DFT results

Calculations on HfZrTa3NbC6 (Cm) (uniaxial strain ε = +1.5% along [001]) with SevenNet-0 (machine-learned potential) yield a strain energy of 2.497 meV per atom and a uniaxial stress (+ tensile, − compressive) of 4.558 GPa.

With RPBE, we obtain for Sr2TiNbO6 (P4/mmm) (-3% biaxial strain in the (001) plane) a strain energy of 28.92 meV per atom and a half-trace of the in-plane stress tensor (compression negative) of -12.64 GPa.

With Vashishta (force field), we obtain for zinc-blende InP (F-43m) (+2.4% biaxial strain in the (110) plane) a strain energy of 11.04 meV per atom and a half-trace of the in-plane stress tensor (compression negative) of 2.835 GPa.

Calculations on Hf2TiSiO8 (I-4m2) (uniaxial strain ε = -2.4% along [110]) with AM05 yield a strain energy of 3.288 meV per atom and a uniaxial stress (+ tensile, − compressive) of -3.591 GPa.

Calculations on In4Al4P4Sb3As (R3m) (-0.5% (0001) biaxial strain) with PET-MAD-S 1.6 (machine-learned potential) yield a strain energy of 0.567 meV per atom and a half-trace of the in-plane stress tensor (compression negative) of -0.664 GPa.

With PET-OMat-S (machine-learned potential), we obtain for rhombohedral BaTiO3 (ε = -4.5% along [0001], all other strain components zero) a strain energy of 19.55 meV per atom and a uniaxial stress (+ tensile, − compressive) of -11.05 GPa.

With DFT (LDA), we obtain for Ge3Br2I4 (P-3m1) ((0001) biaxial strain, ε∥ = +2%, ε⊥ = 0) a strain energy of 4.261 meV per atom and a half-trace of the in-plane stress tensor (compression negative) of 1.105 GPa.

Calculations on a freestanding sheet of WMoO6 (+3% in-plane biaxial strain) with SevenNet-l3i5 (machine-learned potential) yield a strain energy of 27.34 meV per atom and a mean in-plane stress (σxx + σyy)/2 (negative in compression) of 7.630 N/m.

Calculations on PbBi (C2/m) (uniaxial strain ε = +0.5% along [100]) with PET-OMAD-S (machine-learned potential) (remark: doubtful: it relaxed to a cell whose proportions differ from the given one's by over 8%) yield a strain energy of 0.067 meV per atom and a uniaxial stress (+ tensile, − compressive) of 0.128 GPa.

With r2SCAN+rVV10, we obtain for HfZrS4 (P-3m1) ((0001) biaxial strain, ε∥ = +4.5%, ε⊥ = 0) a strain energy of 45.65 meV per atom and a half-trace of the in-plane stress tensor (compression negative) of 6.700 GPa.

Calculations on SnGe2SiO8 (Pmmm) (+1.5% (001) biaxial strain) with DFT-PBE yield a strain energy of 8.203 meV per atom and a half-trace of the in-plane stress tensor (compression negative) of 8.811 GPa.

Calculations on YSc2In3N6 (P3m1) (+1% (0001) biaxial strain) with DFT-PBEsol yield a strain energy of 3.103 meV per atom and a half-trace of the in-plane stress tensor (compression negative) of 4.025 GPa.

With PBEsol+D3(BJ), we obtain for wurtzite BN (+2% (11-20) biaxial strain) a strain energy of 14.63 meV per atom and a half-trace of the in-plane stress tensor (compression negative) of 19.57 GPa.

Calculations on Mg2Zn2SeTe3 (Pmm2) (shear strain of +5.4% between the [001] and [010] directions) with DFT-PBE yield a strain energy of 5.983 meV per atom and a shearing stress of 1.177 GPa.

With PET-OMAD-S (machine-learned potential), we obtain for MgZnO2 (R-3m) (-2.4% biaxial strain in the (0001) plane) a strain energy of 13.50 meV per atom and a half-trace of the in-plane stress tensor (compression negative) of -9.621 GPa.

With PBEsol+D3(BJ), we obtain for InAlN2 (I-42d) ((001) biaxial strain, ε∥ = +3.6%, ε⊥ = 0) a strain energy of 35.21 meV per atom and a half-trace of the in-plane stress tensor (compression negative) of 11.88 GPa.